DFT results

formula & space group & case & functional & remark & result \\
\hline
WMoO$_5$ & C2/m & C2/m order with 86% unlike pairs & PBE & - & net moment 0.13 μB/atom \\
CoAgCuPd & P3m1 & +2.4% biaxial strain in the (0001) plane & PBEsol & - & lattice constant a 4.930 Å; lattice constant c 8.664 Å; density 9.200 g/cm³; mean distance to the nearest neighbour 2.523 Å; shortest distance from Co to its first shell of neighbours 2.445 Å; longest distance from Co to its first shell of neighbours 2.672 Å \\
TiSi$_2$O$_6$ & C222 & +3% biaxial strain in the (001) plane & PET-OMat-S+D3(BJ) (machine-learned potential) & - & energy relative to the unstrained cell 9.167 meV/atom; mean in-plane stress, positive in tension 3.130 GPa \\
CoCu$_3$AgCd$_3$ & P4mm & - & PBE & not the ground state & net moment 0.17 μB/atom \\